BiSSb3SeTe4, isolated sheet by HSE06@PBE → electron affinity 4.1 eV
wurtzite BeTe (space group P63mc), (11-20) surface, 12.0 Å film by GGA-PBE → electron affinity 3.1 eV
AlBN2 (space group R3m), (11-20) surface, 5.7 Å film by r2SCAN meta-GGA → electron affinity 2.3 eV
delafossite copper indium oxide (11-20) (space group R-3m), 5.0 Å thin film by GGA-PBEsol → electron affinity 4.3 eV